With r²SCAN+rVV10, we obtain for Ca6Sb2AsP [P21/c] an elastic constant (C44) of 24.9 GPa, an elastic constant (C55) of 17.8 GPa, an elastic constant (C66) of 25.2 GPa, an elastic constant (C15) of -0.1 GPa, an elastic constant (C25) of -0.8 GPa and an elastic constant (C35) of 1.0 GPa.

Calculations on C9H9BrCuN5 [P-1] with r²SCAN+rVV10 yield an elastic constant (C11) of 28.9 GPa, an elastic constant (C12) of 10.6 GPa, an elastic constant (C13) of 14.1 GPa, an elastic constant (C22) of 31.5 GPa, an elastic constant (C23) of 35.6 GPa and an elastic constant (C33) of 66.8 GPa.

With r²SCAN+U+rVV10, we obtain for MnTiF6·6H2O [R-3] an elastic constant (C15) of -0.4 GPa.

With DFT (r2SCAN), we obtain for La2NiRu2 [Immm] an elastic constant (C44) of 12.0 GPa, an elastic constant (C55) of 14.1 GPa and an elastic constant (C66) of 28.4 GPa.

With DFT (r2SCAN), we obtain for Ta6Mn5Co [Immm] an elastic constant (C44) of 101 GPa, an elastic constant (C55) of 153 GPa and an elastic constant (C66) of 99.6 GPa.

With DFT (r2SCAN), we obtain for LiAlP4O12 [Pbcn] an elastic constant (C44) of 24.3 GPa, an elastic constant (C55) of 39.7 GPa and an elastic constant (C66) of 60.5 GPa.

Calculations on KNdPdO3 [C2/m] with DFT (r2SCAN) yield an elastic constant (C11) of 219 GPa, an elastic constant (C12) of 66.0 GPa, an elastic constant (C13) of 39.0 GPa, an elastic constant (C22) of 267 GPa, an elastic constant (C23) of 35.1 GPa and an elastic constant (C33) of 85.4 GPa.

With r²SCAN+rVV10, we obtain for Pt3TeS8 [R-3m] an elastic constant (C11) of 135 GPa, an elastic constant (C12) of 43.2 GPa, an elastic constant (C13) of 15.2 GPa, an elastic constant (C33) of 33.1 GPa, an elastic constant (C44) of 8.1 GPa and an elastic constant (C14) of 2.5 GPa.

Calculations on Td-niobium iridium tetratelluride with r²SCAN+rVV10 yield an elastic constant (C11) of 113 GPa, an elastic constant (C12) of 37.4 GPa, an elastic constant (C13) of 20.9 GPa, an elastic constant (C22) of 114 GPa, an elastic constant (C23) of 19.0 GPa and an elastic constant (C33) of 37.5 GPa.

Calculations on C12H8F2N2 [P21/c] with r²SCAN+rVV10 yield an elastic constant (C44) of 4.3 GPa, an elastic constant (C55) of 9.4 GPa, an elastic constant (C66) of 3.5 GPa, an elastic constant (C15) of -4.5 GPa, an elastic constant (C25) of 2.1 GPa and an elastic constant (C35) of -3.3 GPa.

With DFT (r2SCAN), we obtain for BiZn2VO6 [P-1] an elastic constant (C24) of 1.0 GPa, an elastic constant (C25) of 8.3 GPa, an elastic constant (C26) of -6.9 GPa, an elastic constant (C34) of 6.0 GPa, an elastic constant (C35) of -4.3 GPa and an elastic constant (C36) of 2.0 GPa.

With DFT (r2SCAN), we obtain for Sc2ZrPd4Si4 [Immm] an elastic constant (C44) of 82.5 GPa, an elastic constant (C55) of 82.6 GPa and an elastic constant (C66) of 88.9 GPa.

Calculations on Pd4PtAu4 [I4/mmm] with DFT (r2SCAN) yield an elastic constant (C11) of 246 GPa, an elastic constant (C12) of 130 GPa, an elastic constant (C13) of 162 GPa, an elastic constant (C33) of 219 GPa, an elastic constant (C44) of 67.7 GPa and an elastic constant (C66) of 29.6 GPa.

Calculations on Mn2(PO4)Cl [Pna21] with r²SCAN+U yield an elastic constant (C11) of 134 GPa, an elastic constant (C12) of 62.6 GPa, an elastic constant (C13) of 52.6 GPa, an elastic constant (C22) of 108 GPa, an elastic constant (C23) of 55.4 GPa and an elastic constant (C33) of 119 GPa.

Calculations on CuAu6Al2 [Fmmm] with DFT (r2SCAN) yield an elastic constant (C44) of 41.1 GPa, an elastic constant (C55) of 13.6 GPa and an elastic constant (C66) of 44.1 GPa.

Calculations on DyPdTl [P-62m] with DFT (r2SCAN) yield an elastic constant (C11) of 140 GPa, an elastic constant (C12) of 84.6 GPa, an elastic constant (C13) of 75.7 GPa, an elastic constant (C33) of 108 GPa and an elastic constant (C44) of 35.9 GPa.

With DFT (r2SCAN), we obtain for La2Pt4Zn3Ga [P-4m2] an elastic constant (C11) of 146 GPa, an elastic constant (C12) of 98.4 GPa, an elastic constant (C13) of 115 GPa, an elastic constant (C33) of 161 GPa, an elastic constant (C44) of 31.9 GPa and an elastic constant (C66) of 14.7 GPa.

Calculations on Ho6Ni2Sn [Immm] with DFT (r2SCAN) yield an elastic constant (C44) of 26.7 GPa, an elastic constant (C55) of 26.3 GPa and an elastic constant (C66) of 27.8 GPa.

Calculations on Ni9RhPt2 [P4/mmm] with DFT (r2SCAN) yield an elastic constant (C11) of 313 GPa, an elastic constant (C12) of 176 GPa, an elastic constant (C13) of 178 GPa, an elastic constant (C33) of 311 GPa, an elastic constant (C44) of 124 GPa and an elastic constant (C66) of 122 GPa.

With DFT (r2SCAN), we obtain for V5W5Si6 [Cm] an elastic constant (C11) of 460 GPa, an elastic constant (C12) of 144 GPa, an elastic constant (C13) of 156 GPa, an elastic constant (C22) of 405 GPa, an elastic constant (C23) of 145 GPa and an elastic constant (C33) of 459 GPa.

Calculations on YMg11Cu [C2/m] with DFT (r2SCAN) yield an elastic constant (C46) of 1.1 GPa.

With DFT (r2SCAN), we obtain for Ca2Au2ZnIn3 [Cm] an elastic constant (C11) of 108 GPa, an elastic constant (C12) of 42.1 GPa, an elastic constant (C13) of 42.8 GPa, an elastic constant (C22) of 118 GPa, an elastic constant (C23) of 57.3 GPa and an elastic constant (C33) of 92.4 GPa.

Calculations on Ca3In2Sn4 [C2/m] with DFT (r2SCAN) yield an elastic constant (C44) of 9.4 GPa, an elastic constant (C55) of 18.6 GPa, an elastic constant (C66) of 22.3 GPa, an elastic constant (C15) of -2.4 GPa, an elastic constant (C25) of -4.9 GPa and an elastic constant (C35) of -6.3 GPa.

Calculations on Pb2InBr5 [P21/c] with r²SCAN+rVV10 yield an elastic constant (C46) of -0.3 GPa.

Calculations on rippite (KNbSi2O7) with DFT (r2SCAN) yield an elastic constant (C11) of 267 GPa, an elastic constant (C12) of 122 GPa, an elastic constant (C13) of 50.5 GPa, an elastic constant (C33) of 113 GPa, an elastic constant (C44) of 46.1 GPa and an elastic constant (C66) of 75.8 GPa.

With DFT (r2SCAN), we obtain for CoRuAlSi [Pmmm] an elastic constant (C11) of 401 GPa, an elastic constant (C12) of 154 GPa, an elastic constant (C13) of 160 GPa, an elastic constant (C22) of 435 GPa, an elastic constant (C23) of 131 GPa and an elastic constant (C33) of 394 GPa.

Calculations on La2HfO5 [Pnma] with DFT (r2SCAN) yield an elastic constant (C44) of 78.6 GPa, an elastic constant (C55) of 62.0 GPa and an elastic constant (C66) of 59.6 GPa.

With DFT (r2SCAN), we obtain for Mg2CrPd9 [P4/mmm] an elastic constant (C11) of 187 GPa, an elastic constant (C12) of 134 GPa, an elastic constant (C13) of 133 GPa, an elastic constant (C33) of 186 GPa, an elastic constant (C44) of 75.1 GPa and an elastic constant (C66) of 71.1 GPa.

With DFT (r2SCAN), we obtain for silver indium tungstate [C2/c] an elastic constant (C46) of -18.3 GPa.

With DFT (r2SCAN), we obtain for YNb2Ga2 [I4/mmm] an elastic constant (C11) of 123 GPa, an elastic constant (C12) of 120 GPa, an elastic constant (C13) of 87.2 GPa, an elastic constant (C33) of 212 GPa, an elastic constant (C44) of 83.0 GPa and an elastic constant (C66) of 35.9 GPa.

Calculations on La2Ru3B5 [C2] with DFT (r2SCAN) yield an elastic constant (C11) of 268 GPa, an elastic constant (C12) of 72.0 GPa, an elastic constant (C13) of 106 GPa, an elastic constant (C22) of 337 GPa, an elastic constant (C23) of 109 GPa and an elastic constant (C33) of 258 GPa.

With r²SCAN+rVV10, we obtain for AuCr2Te4 [Fd-3m] an elastic constant (C11) of 87.7 GPa, an elastic constant (C12) of 55.7 GPa and an elastic constant (C44) of 18.0 GPa.